The reaction [I]* + Hf(NMe2)4 → NMe2* + [I]Hf(NMe2)3 (Hf(NMe2)4 = tetrakis(dimethylamido)hafnium) at a full inhibitor layer of iodoethane (bound by EtI → C2H5* + I*; 2.7 per nm²), less one molecule per cell, on bare copper(111) (1.48 nm² cell, gas at 10 Pa) was studied in transition-state theory on rev-vdW-DF2//r²SCAN+rVV10 (remark: not checked against measurements; with estimated vibrations), where its log10 of the first-order rate constant for reaction of the adsorbed species, in s⁻¹, at 250 °C equals -2.5. Within transition-state theory on rev-vdW-DF2//r²SCAN+rVV10, the reaction SiMe2(nOct)(NMe2) → SiC11H26N* + CH3* (SiMe2(nOct)(NMe2) = (dimethylamino)dimethyl(octyl)silane) on bare tungsten(110) (1.48 nm² cell, gas at 10 Pa) (remark: this method missed its lab check on sticking probabilities; crowded by its periodic images; with estimated vibrations) is found to have a log10 of the first-order rate constant for reaction of the adsorbed species, in s⁻¹, at 250 °C of 5.8. The reaction N-H* + Ru(tmm)(CO)3 → N-Ru(CO)3(tmm·H)* (Ru(tmm)(CO)3 = tricarbonyl(trimethylenemethane)ruthenium) at a full inhibitor layer of methanesulfonic acid (bound by MeSO3H + NH2* → CH3SO3* + NH3; 3.4 per nm²) on NH2/NH-terminated amorphous Si3N4 (4.3 NH2/nm², 4.3 NH/nm²) (1.16 nm² cell, gas at 10 Pa) was studied in transition-state theory on optB88-vdW//r²SCAN+rVV10 (remark: not checked against measurements; a higher saddle may lie on the way; from a constrained structure, not a true saddle; its edge-sharing tetrahedra may be unusually reactive; one patch of a glass that a learned potential made; the slab has a lower form; the true top may be higher; with estimated vibrations), where its log10 of the first-order rate constant for reaction of the adsorbed species, in s⁻¹, at 250 °C equals -14.9. The reaction O-H* + MoOCl4 → O-MoOCl3* + HCl at a full inhibitor layer of acetic acid (bound by AcOH + OH* → C2H3O2* + H2O; 3.4 per nm²) on amorphous SiO2 with 4.1 OH/nm² (1.45 nm² cell, gas at 10 Pa) was studied in transition-state theory on HSE06-D3(BJ)//r²SCAN+rVV10 (remark: not checked against measurements; an unconfirmed saddle; one patch of a glass that a learned potential made; the slab has a lower form; with estimated vibrations), where its log10 of the first-order rate constant for reaction of the adsorbed species, in s⁻¹, at 400 °C equals -7.2.